Calculated properties

VTaNbC3 (P3m1), Zr substituting for Nb, 1 in 4 / revTPSS (remark: doubtful: it includes the strain energy of another functional's geometry) / substitution energy E_sub -0.7 eV
Sc2AlN3 (Immm), Ti substituting for Sc, 1 in 10 / PET-OMAD-S (machine-learned potential) / substitution energy E_sub 0.3 eV
ordered Hf₀.₂₅Zr₀.₇₅O₂ (Amm2), Nb_Zr defect (site 1 of 2), site fraction 1/6 / GGA-PBE / substitution energy E_sub 3.3 eV
rutile OsO₂, Bi_Os defect, site fraction 1/8 / revPBE (remark: doubtful: it includes the strain energy of another functional's geometry) / substitution energy E_sub 0.7 eV
K6 O7 Si2 (P2₁/c), Cl_O defect (site 3 of 4), site fraction 1/14 / r2SCAN+D3(BJ) (remark: doubtful: it includes the strain energy of another functional's geometry) / substitution energy E_sub 4.1 eV
ordered Sn₀.₂₅Si₀.₇₅ (R3m), P_Si defect (next to 4 Si), site fraction 1/21 / DFT-LDA (remark: doubtful: it includes the strain energy of another functional's geometry) / substitution energy E_sub 0.5 eV
Ag1 O1 Rb1 (I4/mmm), Pb_Ag defect, site fraction 1/12 / DFT-LDA (remark: doubtful: it includes the strain energy of another functional's geometry) / substitution energy E_sub 0.4 eV
Al3 As2 B1 P2 (P3m1), Si_B defect, site fraction 1/4 / DFT-LDA (remark: doubtful: it includes the strain energy of another functional's geometry) / substitution energy E_sub -0.7 eV
moissanite-6H (SiC), B_C defect (site 2 of 3), site fraction 1/24 / GGA-PBE (remark: doubtful) / substitution energy E_sub 2.1 eV
YNi5 (P6/mmm), Hf substituting for Y, 1 in 6 / DFT-LDA (remark: doubtful: it includes the strain energy of another functional's geometry) / substitution energy E_sub 0.1 eV
Co1 V3 (Pm3̄n), Ni_Co defect, site fraction 1/8 / DFT-LDA (remark: doubtful: it includes the strain energy of another functional's geometry) / substitution energy E_sub 0.2 eV
B2 Nb3 (P4/mbm), Cr_Nb defect (6-fold site), site fraction 1/18 / GGA-PBEsol (remark: doubtful: it includes the strain energy of another functional's geometry) / substitution energy E_sub 1.4 eV